{"formula": "Ni₂MnSb", "sg": "Pm3̄m", "xc": "PBEsol", "near-Fermi-level density of states (DOS, window half-width ≈ 0.4 eV) [states/eV per atom]": 0.585, "spin polarization around the Fermi energy [%]": -0.98, "maximum spin magnetic moment on a single atom [μB]": 3.513}
{"formula": "NiTaF₆", "sg": "P4/mmm", "case": "ordered P4/mmm structure with 33% unlike-atom pairs", "xc": "PBEsol", "remark": "doubtful", "near-Fermi-level density of states (DOS, window half-width ≈ 0.4 eV) [states/eV per atom]": 0.620}
{"formula": "TaNb₂MoS₈", "sg": "Pmm2", "xc": "MS1", "near-Fermi-level density of states (DOS, window half-width ≈ 0.4 eV) [states/eV per atom]": 0.535}
{"formula": "TiFe₂In", "sg": "P4/mmm", "case": "parallel magnetic moments", "xc": "AM05", "near-Fermi-level density of states (DOS, window half-width ≈ 0.4 eV) [states/eV per atom]": 1.081, "spin polarization around the Fermi energy [%]": -44.11, "maximum spin magnetic moment on a single atom [μB]": 0.526}
{"formula": "Cu₃AsTe₄", "sg": "Pmn2₁", "case": "under biaxial strain of -1.5% in the (001) plane", "xc": "HSE06", "near-Fermi-level density of states (DOS, window half-width ≈ 0.4 eV) [states/eV per atom]": 0.225}
{"formula": "Mo₃Al₂C", "sg": "P4₁32", "xc": "PBEsol", "near-Fermi-level density of states (DOS, window half-width ≈ 0.4 eV) [states/eV per atom]": 0.665}
{"formula": "HfV₈Mo₂W", "sg": "P3m1", "case": "under an applied pressure of 10 GPa", "xc": "optPBE-vdW", "near-Fermi-level density of states (DOS, window half-width ≈ 0.4 eV) [states/eV per atom]": 0.799}
{"formula": "Cu2CdGeS4", "sg": "Ama2", "xc": "r2SCAN", "near-Fermi-level density of states (DOS, window half-width ≈ 0.4 eV) [states/eV per atom]": 0.374}
{"formula": "BaPtSi", "sg": "P2₁3", "xc": "r2SCAN", "near-Fermi-level density of states (DOS, window half-width ≈ 0.4 eV) [states/eV per atom]": 0.273}
{"formula": "HfZrW₂C₂N₂", "sg": "C2/m", "xc": "r2SCAN", "near-Fermi-level density of states (DOS, window half-width ≈ 0.4 eV) [states/eV per atom]": 0.401}
{"formula": "VSn₃S₅Se₃", "sg": "Cm", "xc": "optB88-vdW", "near-Fermi-level density of states (DOS, window half-width ≈ 0.4 eV) [states/eV per atom]": 0.461, "spin polarization around the Fermi energy [%]": 52.39, "maximum spin magnetic moment on a single atom [μB]": 1.144}
{"formula": "CaFeNiSi₂", "sg": "F222", "xc": "PBEsol", "near-Fermi-level density of states (DOS, window half-width ≈ 0.4 eV) [states/eV per atom]": 0.578, "energy relative to the I4̄m2 ordering [meV atom⁻¹]": -3.739}
{"formula": "NbP₆O₁₂", "sg": "R3̄", "case": "under biaxial strain of -1.2% in the (0001) plane", "xc": "rev-vdW-DF2", "near-Fermi-level density of states (DOS, window half-width ≈ 0.4 eV) [states/eV per atom]": 0.266, "strain energy [meV atom⁻¹]": 0.986, "avg. in-plane stress (+ = tension) [GPa]": -0.581}
{"formula": "Pd₅Ni₇", "sg": "Cmmm", "xc": "PBEsol", "near-Fermi-level density of states (DOS, window half-width ≈ 0.4 eV) [states/eV per atom]": 1.488, "spin polarization around the Fermi energy [%]": -59.68, "G_VRH [GPa]": 75.70, "Young's modulus (Voigt–Reuss–Hill average) [GPa]": 202.9, "maximum spin magnetic moment on a single atom [μB]": 0.796, "ν (Hill average)": 0.341}
{"formula": "Ag₄IrPtNi₂Al₈", "sg": "Fmm2", "xc": "LDA", "near-Fermi-level density of states (DOS, window half-width ≈ 0.4 eV) [states/eV per atom]": 0.306}
{"formula": "lanthanum cuprate (La₂CuO₄)", "sg": "Cmce", "xc": "WC", "near-Fermi-level density of states (DOS, window half-width ≈ 0.4 eV) [states/eV per atom]": 0.163}